Compound, Symmetry, Case, Functional, Remark, Formation enthalpy [eV]
C6Cr3Mo2W, P3m1, "neutral C vacancy (site 4 of 6), 48-atom cell, from the pure elements", DFT (PBEsol), -, 2.0
MoN3Zr2, C2/m, "neutral Zr vacancy (site 1 of 2), 36-atom cell, from the pure elements", HSE06 hybrid DFT, doubtful: it includes the strain energy of another functional's geometry, 4.4
Cu4Mg5Rh, P4/mmm, "neutral Cu vacancy (14-fold site), 40-atom cell, from the pure elements", r2SCAN meta-GGA, -, 0.5
Au4In3Sb4Sn, Cm, "neutral Sn antisite on the Sb site (site 2 of 4), 36-atom cell, from the pure elements", DFT (PBEsol), -, -0.4
Al3BGa2N6, R3, "neutral Al vacancy, 48-atom cell, from the pure elements", HSE06 hybrid DFT, -, 9.2
C2SiZr3, P6_3/mmc, "neutral Si vacancy, 36-atom cell, from the pure elements", r2SCAN meta-GGA, -, 1.9
SrCuBiS3, Cmcm, "neutral Cu-on-Sr antisite, 36-atom cell, from the pure elements", HSE06 hybrid DFT, doubtful: it includes the strain energy of another functional's geometry, 5.5
Hg6SSe5, Cm, "neutral Se vacancy (site 4 of 5), 24-atom cell, from the pure elements", mBEEF, doubtful: it includes the strain energy of another functional's geometry, 1.0
Cd2Te3Zn, P1, "neutral Zn vacancy, 36-atom cell, from the pure elements", r2SCAN meta-GGA, -, 2.7
CaSc2Zn9, C2/m, "neutral Zn vacancy (site 1 of 4), 36-atom cell, from the pure elements", SevenNet-0 (machine-learned potential), -, 1.1
NaCdSb, P4/nmm, "neutral Cd vacancy, 24-atom cell, from the pure elements", HSE06 hybrid DFT, doubtful: it includes the strain energy of another functional's geometry, 1.4
AlAsGeSr2, P-1, "neutral Ge antisite on the Al site, 30-atom cell, from the pure elements", MS1, doubtful: it includes the strain energy of another functional's geometry, 0.6
Co2Ni2GeSi3, Pm, "neutral Si-on-Ge antisite, 32-atom cell, from the pure elements", DFT (PBEsol), -, -0.6
H8CdC4N6S4, P-1, "neutral S interstitial, 46-atom cell, from the pure elements", PET-OMat-S+D3(BJ) (machine-learned potential), -, 1.1
Al7Cu, P4/mmm, "neutral Al vacancy (site 1 of 4), 32-atom cell, Al-rich", DFT (PBEsol), doubtful, 0.8
Al2Cu3Ti5, P3m1, "neutral Al antisite on the Cu site (site 3 of 3), 40-atom cell, from the pure elements", PET-OMAD-S (machine-learned potential), -, -0.3
InSbSeTe2, -, "neutral Se vacancy in a sheet, 35-atom cell, from the pure elements", HSE06 hybrid DFT, doubtful, 1.5
Zr6ZnSb2, P31m, "neutral Zr vacancy (11-fold site), 27-atom cell, from the pure elements", HSE06 hybrid DFT, doubtful: it includes the strain energy of another functional's geometry, 3.5
ordered HfSnS3.5Se0.5, Pm, "neutral Se antisite on the Sn site (next to 6 S), 24-atom cell, from the pure elements", DFT-LDA, doubtful: it includes the strain energy of another functional's geometry, 1.8
AuInTe2, Pbcn, "neutral In vacancy, 32-atom cell, from the pure elements", r²SCAN+D3(BJ), doubtful, 2.7
Al4CoIrNi2, R-3m, "neutral Co antisite on the Ni site, 32-atom cell, from the pure elements", r2SCAN meta-GGA, -, 0.0
Ga6Ni5, C2/m, "neutral O interstitial defect, 33-atom cell, Ni-rich", r²SCAN+rVV10, -, 0.3
BaK2O9Ta3, P-3m1, "neutral K vacancy, 30-atom cell, from the pure elements", r²SCAN+SOC, -, 1.8
AgAl9CuTi, P4mm, "neutral Al vacancy (next to 2 Ag, 8 Al and 2 Cu), 24-atom cell, from the pure elements", r²SCAN+SOC, doubtful, 0.4
Ag2Al5, I4/mmm, "neutral Al vacancy (next to 8 Ag and 4 Al), 35-atom cell, Ag-rich", r2SCAN meta-GGA, doubtful, 0.0
AlCuGa4O8, F-43m, "neutral Al antisite on the Ga site, 28-atom cell, from the pure elements", DFT (PBEsol), -, -2.8
AlGe7Zr4, C2, "neutral Ge vacancy (site 1 of 5), 48-atom cell, from the pure elements", PET-MAD-S 1.6 (machine-learned potential), -, 2.1
SrMgPt2Sn, I-4m2, "neutral Pt vacancy, 25-atom cell, from the pure elements", rev-vdW-DF2, doubtful: it includes the strain energy of another functional's geometry, 1.9
Nb4ZnSnC2, P-6m2, "neutral C vacancy, 32-atom cell, from the pure elements", r²SCAN+D3(BJ)-ATM, -, 2.7
Nb2RhS6, -, "neutral S vacancy (site 1 of 3) in a sheet, 45-atom cell, from the pure elements", HSE06 hybrid DFT, doubtful: it includes the strain energy of another functional's geometry, 1.5
O5Sr2Zn3, Immm, "neutral O vacancy (site 2 of 3), 50-atom cell, from the pure elements", DFT (PBEsol), -, 4.0
Ba2GeIrPt, P4/nmm, "neutral Ir vacancy, 30-atom cell, from the pure elements", rev-vdW-DF2, doubtful: it includes the strain energy of another functional's geometry, 0.8